First-principles data

transition-state theory on optB88-vdW//r2SCAN+rVV10 (no better than guessing on published processes) gives the initial uptake of tris(dimethylamino)silane after the inhibitor (dimethylamino)trimethylsilane (100 Pa; a full layer wherever it stays) on clean Ru(0001) compared with amorphous SiO2 with an OH density of 4.1 nm⁻² (precursor pressure of 10 Pa) (remark: r2SCAN+rVV10 missed its lab check on sticking probabilities; first steps on ideal surfaces, not a film's selectivity; one patch of a glass that a learned potential made; the slab has a lower form; this approach missed its lab check on selectivity; uptake on Ru(0001) is rough; uptake on SiO2 is rough) a log10 of the uptake rate ratio of Ru(0001) to SiO2 at 150 °C of 19.3 and a log10 of the uptake rate ratio of Ru(0001) to SiO2 at 250 °C of 15.8.